compound & symmetry & functional & average bond length from Zr to its 5 closest atoms [Å] \\
\hline
Zr$_{3}$ScB$_{2}$C$_{4}$ & No. 38 & r²SCAN & 2.338 \\